RbAlO2 (Fd-3m) (biaxial ε∥ = +2.4%, (001) plane) was studied in GGA-PBEsol, where its total energy per atom referenced to zero strain equals 4.666 meV/atom and its avg. in-plane stress (+ = tension) equals 2.006 GPa. ScBN2 (R3m) (fixed InBN2 cell) was studied in HSE, where its calculated direct gap Eg,dir equals 3.898 eV. Within GFN1-xTB (tight binding), Cu5Cl3Br2 (Immm) is found to have a mean atomic volume of 18.0 Å³ per atom. Within r²SCANh, TlYS2 (R-3m) is found to have a calculated direct gap Eg,dir of 3.509 eV. Within r²SCAN, Ge2Si5C5 (Cm) (remark: doubtful) is found to have an electronic DOS in a window of about ±0.4 eV centered on the Fermi energy of 0.102 states/eV per atom. PbGeS2 (Pmc21) (-0.5% uniaxial strain along [100]) was studied in rev-vdW-DF2, where its hole effective mass (harmonic mean over directions) equals 0.707 m₀, its total energy per atom referenced to zero strain equals 0.100 meV/atom and its uniaxial stress (tension positive) equals -0.250 GPa. Within GGA-PBEsol, BaCaMg4As4 (P2/m) (-2.4% biaxial strain in the (001) plane) is found to have a calculated electronic band gap of 0.84 eV. Ge2SbGaTe5 (P3m1) (biaxial ε∥ = +3%, (0001) plane) was studied in vdW-DF-C09 (remark: doubtful), where its electronic DOS in a window of about ±0.2 eV centered on the Fermi energy equals 0.200 states/eV per atom. Within r²SCAN, La2ScGaO6 (Fm-3m) (remark: doubtful) is found to have a hole effective mass (harmonic mean over directions) of 0.975 m₀. Within GW (G0W0@PBE), W2MoS6 (P3m1) is found to have a calculated electronic band gap of 1.44 eV. BaCoFeAs2 (I-4m2) (biaxial ε∥ = -1%, (001) plane) was studied in GGA-PBE, where its electronic DOS in a window of about ±0.2 eV centered on the Fermi energy equals 0.562 states/eV per atom, its total energy per atom referenced to zero strain equals 2.058 meV/atom and its avg. in-plane stress (+ = tension) equals -1.505 GPa. Within vdW-DF-cx, ordered In0.5Ga0.5P0.5Sb0.5 (Pmm2) (+2.4% biaxial strain parallel to (100), zero out-of-plane strain) is found to have a total energy per atom referenced to zero strain of 12.80 meV/atom and an avg. in-plane stress (+ = tension) of 2.935 GPa. CaFeOS (Cmcm) was studied in MACE-MPA-0 (machine-learned potential), where its lowest zone-center optical phonon frequency (negative if imaginary) equals -101.7 cm-1. Na5CoSO2 (P4/mmm) was studied in PBE0, where its total magnetic moment per atom equals 0.22 μB per atom. Within GGA-PBEsol, MgSnSTe (P4/mmm) (under 1.5 GPa pressure) is found to have an electronic DOS in a window of about ±0.2 eV centered on the Fermi energy of 0.101 states/eV per atom. ZrSiC2 (R3m) (+1.6% uniaxial strain parallel to [0001]) was studied in DFT-LDA, where its calculated electronic band gap equals 0.88 eV. Mg5HgS6 (P3m1) was studied in GGA-PBEsol, where its mean atomic volume equals 23.0 Å³ per atom. Within PW91, InScSe3 (R-3c) is found to have a calculated direct gap Eg,dir of 1.053 eV. K2SeBr6 (Fm-3m) (biaxial ε∥ = -0.5%, (001) plane) was studied in GGA-PBEsol, where its me* equals 0.31 m₀. Ag3Cu3Sn2 (Amm2) (biaxial ε∥ = +1.6%, (001) plane) was studied in PET-OMat-S (machine-learned potential), where its total energy per atom referenced to zero strain equals 1.738 meV/atom and its avg. in-plane stress (+ = tension) equals 0.730 GPa. Within GGA-PBEsol, WMo2Si6 (C222) (-0.5% biaxial strain in the (010) plane) is found to have a mean atomic volume of 13.2 Å³ per atom. FeCo2Ni (P4/mmm) was studied in DFT-LDA, where its mean atomic volume equals 10.2 Å³ per atom. Within GGA-PBEsol, LiAsO2 (R-3m) (fixed LiSbO2 cell) is found to have a calculated direct gap Eg,dir of 1.434 eV. Al2GaAs3 (Imm2) was studied in GGA-PBE, where its mean atomic volume equals 23.7 Å³ per atom.